{"compound": "BeIn₂SnAs₂P₂", "space_group": "C2, #5", "system": "external pressure of 1 GPa", "method": "HSE06 hybrid DFT", "lowest q = 0 optical phonon frequency ν_opt (minus sign if imaginary) [1/cm]": 75.19}
{"compound": "Na₂CdSiSe₂Te₂", "space_group": "C2, #5", "method": "DFT (PBEsol)", "lowest q = 0 optical phonon frequency ν_opt (minus sign if imaginary) [1/cm]": 48.73, "average high-frequency dielectric constant": 7.244, "orientationally averaged refractive index in the long-wavelength limit": 2.692}
{"compound": "fergusonite lutetium niobate", "space_group": "C2/c, #15", "method": "r2SCAN meta-GGA", "lowest q = 0 optical phonon frequency ν_opt (minus sign if imaginary) [1/cm]": 113.5}
{"compound": "Tl₂MoO₂S₂", "space_group": "C2/c, #15", "method": "r2SCAN meta-GGA", "lowest q = 0 optical phonon frequency ν_opt (minus sign if imaginary) [1/cm]": 22.71}
{"compound": "In₂SnSTe₂", "space_group": "P3m1, #156", "method": "DFT-LDA", "lowest q = 0 optical phonon frequency ν_opt (minus sign if imaginary) [1/cm]": 56.11}
{"compound": "ZnIn₃AsTe₄", "space_group": "P1, #1", "method": "r²SCAN+D4", "lowest q = 0 optical phonon frequency ν_opt (minus sign if imaginary) [1/cm]": 55.20}
{"compound": "Ni₆TaSb", "space_group": "Cmmm, #65", "system": "lattice parameters set to Ni₆BiSb values", "method": "HSE06 hybrid DFT", "remark": "doubtful: it relaxed to a cell whose proportions differ from the given one's by over 8%", "lowest q = 0 optical phonon frequency ν_opt (minus sign if imaginary) [1/cm]": -34.43}
{"compound": "Cu₂InMnSe₄", "space_group": "I4̄2m, #121", "method": "DFT (PBEsol)", "lowest q = 0 optical phonon frequency ν_opt (minus sign if imaginary) [1/cm]": 57.37}
{"compound": "WO2Cl2", "space_group": "Cmcm", "method": "DFT-LDA", "lowest q = 0 optical phonon frequency ν_opt (minus sign if imaginary) [1/cm]": 28.99}
{"compound": "Ti₃Pd₂", "space_group": "I4/mmm, #139", "method": "DFT (PBEsol)", "lowest q = 0 optical phonon frequency ν_opt (minus sign if imaginary) [1/cm]": 117.6}
{"compound": "AgAu", "space_group": "Pmma", "system": "on the lattice of PdAu", "method": "EAM (force field)", "lowest q = 0 optical phonon frequency ν_opt (minus sign if imaginary) [1/cm]": 64.44}
{"compound": "K₂SnSe₃", "space_group": "P1̄, #2", "system": "-0.5% (001) biaxial strain", "method": "DFT (PBEsol)", "lowest q = 0 optical phonon frequency ν_opt (minus sign if imaginary) [1/cm]": 35.49, "average high-frequency dielectric constant": 4.862, "orientationally averaged refractive index in the long-wavelength limit": 2.205}
{"compound": "Mo₂CrMn₃", "space_group": "R3̄m, #166", "system": "+0.5% (0001) biaxial strain", "method": "DFT (PBEsol)", "lowest q = 0 optical phonon frequency ν_opt (minus sign if imaginary) [1/cm]": 138.2}
{"compound": "skippenite (Bi₂Se₂Te)", "space_group": "R3̄m, #166", "system": "external pressure of 6 GPa", "method": "r²SCAN+D3(BJ)", "lowest q = 0 optical phonon frequency ν_opt (minus sign if imaginary) [1/cm]": 52.45, "orientation-averaged phonon thermal conductivity at 300 K [W/(m·K)]": 3.936, "κL perpendicular to c at 300 K [W/(m·K)]": 4.005, "κph ∥ c at 300 K [W/(m·K)]": 3.797, "Tr(κL)/3 at 300 K with zero isotopic mass variance [W/(m·K)]": 3.972, "experiment": "Bi2Se2Te (R-3m): thermal conductivity = 1.45 W/(m K) (n-type, conductivity 8.3e4 S/m), thermal conductivity = 1.45 W/(m K) (n-type)"}
{"compound": "SrInO₆I", "space_group": "P312, #149", "system": "lattice parameters set to RaInO₆I values", "method": "DFT (PBEsol)", "lowest q = 0 optical phonon frequency ν_opt (minus sign if imaginary) [1/cm]": 67.12, "average high-frequency dielectric constant": 3.361, "orientationally averaged refractive index in the long-wavelength limit": 1.833}
{"compound": "Zr4GaN2S", "space_group": "P-6m2", "method": "DFT (PBEsol)", "lowest q = 0 optical phonon frequency ν_opt (minus sign if imaginary) [1/cm]": 92.49, "phonon-limited basal-plane resistivity at 300 K [μΩ-cm]": 24.12, "c-axis electron-phonon resistivity at 300 K [μΩ-cm]": 77.80, "total EPC strength λ": 0.446, "electronic MFP λe (T = 300 K) [nm]": 5.528}
{"compound": "CdZn₃O₄", "space_group": "P4̄m2, #115", "method": "MACE-MPA-0 (machine-learned potential)", "lowest q = 0 optical phonon frequency ν_opt (minus sign if imaginary) [1/cm]": 66.22}
{"compound": "WMoPt₂", "space_group": "P4/mmm, #123", "system": "lattice parameters set to WMoRh₂ values", "method": "r2SCAN meta-GGA", "lowest q = 0 optical phonon frequency ν_opt (minus sign if imaginary) [1/cm]": 107.1}
{"compound": "Ni3Ag", "space_group": "Pm-3m", "system": "on the lattice of Ni3In", "method": "DFT (PBEsol)", "lowest q = 0 optical phonon frequency ν_opt (minus sign if imaginary) [1/cm]": 125.9}
{"compound": "BiInF6", "space_group": "R-3", "method": "r2SCAN meta-GGA", "lowest q = 0 optical phonon frequency ν_opt (minus sign if imaginary) [1/cm]": 88.11, "average high-frequency dielectric constant": 2.491, "orientationally averaged refractive index in the long-wavelength limit": 1.578, "refractive index difference ne − no": 0.031}
{"compound": "Ba3B2Hf3O12", "space_group": "P-62m", "method": "DFT (PBEsol)", "lowest q = 0 optical phonon frequency ν_opt (minus sign if imaginary) [1/cm]": 55.42, "average high-frequency dielectric constant": 3.964, "orientationally averaged refractive index in the long-wavelength limit": 1.991, "refractive index difference ne − no": 0.050}
{"compound": "NiCu₅Sn₂", "space_group": "Amm2, #38", "method": "MACE-MPA-0 (machine-learned potential)", "lowest q = 0 optical phonon frequency ν_opt (minus sign if imaginary) [1/cm]": 74.20}
{"compound": "SrMg2In", "space_group": "F-43m", "method": "r2SCAN meta-GGA", "lowest q = 0 optical phonon frequency ν_opt (minus sign if imaginary) [1/cm]": 108.9}
{"compound": "SnCSi", "space_group": "P3m1", "method": "DFT-LDA", "lowest q = 0 optical phonon frequency ν_opt (minus sign if imaginary) [1/cm]": 53.99}